First-principles data

compound	space group	theory	density of states N(E) averaged over approximately EF ± 0.4 eV [states/eV per atom]	highest Γ-point phonon frequency of the simulation cell [cm-1]	E_mix (ref. CdSnGePAs and CdPbGePAs, both P1) [meV/atom]
Cd2SnPbGe2P2As2	P1	r2SCAN	0.089	319.5	3.352